{"compound": "Cs2MgCdBi2", "space_group": "P-4m2, #115", "system": "neutral Cs vacancy (VCs), 24-atom cell, from the pure elements", "method": "r2SCAN meta-GGA", "energy of formation [eV]": 1.71}
{"compound": "GdB4", "space_group": "P4/mbm, #127", "experiment": "ordered moment = 7.14 μB (single crystal, for Gd, low temperature, 11B-enriched, spherical neutron polarimetry)", "method": "DFT (PBEsol)", "D(E) averaged from about 0.4 eV below to about 0.4 eV above E_F [states/eV per atom]": 0.174, "spin polarisation in the vicinity of the Fermi level [%]": -31.60, "maximum local spin moment [μ_B]": 6.888}
{"compound": "Si6GeSn5", "space_group": "Cm, #8", "system": "neutral antisite Ge on the Si sublattice (GeSi) (site 3 of 6), 36-atom cell", "method": "HSE06 hybrid DFT", "D(E) averaged from about 0.4 eV below to about 0.4 eV above E_F [states/eV per atom]": 0.061}
{"compound": "TiPt2Al4", "space_group": "R-3m, #166", "system": "(10-11) surface, 10.9 Å film", "method": "PBEsol+SOC", "work function Φ [eV]": 4.56}
{"compound": "PtSe", "space_group": "P42/m, #84", "system": "neutral Pt vacancy (VPt) (site 2 of 3), 32-atom cell, Pt-rich", "method": "HSE06 hybrid DFT", "remark": "doubtful: it includes the strain energy of another functional's geometry", "energy of formation [eV]": 2.67}
{"compound": "TiCu2", "space_group": "P6/mmm", "system": "Mg substituting for Ti, 1 in 9", "method": "vdW-DF3-opt1", "D(E) averaged from about 0.4 eV below to about 0.4 eV above E_F [states/eV per atom]": 0.666}
{"compound": "MnFe2Ni3", "space_group": "P4/mmm, #123", "system": "(101) surface, 7.2 Å film", "method": "SCAN+rVV10", "D(E) averaged from about 0.2 eV below to about 0.2 eV above E_F [states/eV per atom]": 0.581, "spin polarisation in the vicinity of the Fermi level [%]": -45.39, "maximum local spin moment [μ_B]": 3.775}
{"compound": "Mg2ScPd", "space_group": "Cmcm, #63", "system": "Ta substituting for Sc (TaSc), 1 in 6", "method": "AM05", "D(E) averaged from about 0.4 eV below to about 0.4 eV above E_F [states/eV per atom]": 0.680}
{"compound": "Hf3Zr3In", "space_group": "P63/m, #176", "system": "Ge substituting for In (GeIn), 1 in 4", "method": "r2SCAN+rVV10", "D(E) averaged from about 0.4 eV below to about 0.4 eV above E_F [states/eV per atom]": 0.878}
{"compound": "RuI3", "space_group": "P63/mcm, #193", "system": "neutral O interstitial (O_i), 24-atom cell, I-rich", "method": "MACE-MPA-0 (machine-learned potential)", "remark": "doubtful: it includes the strain energy of another functional's geometry", "energy of formation [eV]": 0.12}
{"compound": "Sc2TeSe", "space_group": "P-6m2, #187", "system": "neutral C interstitial (C_i), 48-atom cell", "method": "DFT (PBEsol)", "D(E) averaged from about 0.4 eV below to about 0.4 eV above E_F [states/eV per atom]": 0.672}
{"compound": "MgZr3Rh4", "space_group": "R-3m", "system": "(11-20) surface, 11.4 Å film", "method": "HSE06 hybrid DFT", "D(E) averaged from about 0.2 eV below to about 0.2 eV above E_F [states/eV per atom]": 0.367}